Within PET-OMat-S (machine-learned potential), AuAg₂CuIn₁₂ [Pmm2, orthorhombic] is found to have a wavenumber of the lowest-lying optical phonon at the Brillouin zone centre (negative if imaginary) of -27.91 cm⁻¹.
RuAl₂ [I4/mmm, tetragonal] (-1.5% uniaxial deformation along [100]) was studied in MACE-MPA-0 (machine-learned potential) (remark: without LO-TO splitting), where its maximum zone-center phonon frequency (no LO-TO splitting) equals 421 cm⁻¹.
SnReS₄ [Imma, orthorhombic] was studied in MACE-MPA-0 (machine-learned potential) (remark: without LO-TO splitting), where its maximum zone-center phonon frequency (no LO-TO splitting) equals 314 cm⁻¹.
CoMgAl₄O₈ [F4̄3m, cubic] was studied in PET-OMat-S (machine-learned potential), where its wavenumber of the lowest-lying optical phonon at the Brillouin zone centre (negative if imaginary) equals 209.8 cm⁻¹.
Within GGA-PBE, Sc₄O₃S₃ [P2/m, monoclinic] is found to have a V/N of 16.0 Å³ per atom.
SnGeSi₂O₈ [Pm, monoclinic] was studied in GGA-PBE, where its calculated lowest direct bandgap equals 2.373 eV.
NbSiO4 [P2] was studied in GGA-PBEsol, where its V/N equals 17.8 Å³ per atom.
Within r²SCAN, TiWCo₄ [R3̄m, rhombohedral] is found to have a DOS within ~0.4 eV of EF of 1.089 states/eV per atom, a spin polarization near EF of -25.13 % and a largest single-site spin moment (m_max) of 1.664 μB.